HSE06 + spin-orbit coupling gives holes in the valence band of strontium tetrafluoroborate (Sr(BF₄)₂) [P3̄m1, #164] (remark: The holes are so heavy that they may hop rather than move in bands, which the calculation assumes) a Seebeck coefficient α for a doping density of 1e+18/cm³ at 300 K of 800 μV K⁻¹, a Seebeck coefficient α for a doping density of 1e+19/cm³ at 300 K of 602 μV K⁻¹, a Seebeck coefficient α for a doping density of 1e+20/cm³ at 300 K of 405 μV K⁻¹ and a Seebeck coefficient α for a doping density of 1e+21/cm³ at 300 K of 218 μV K⁻¹.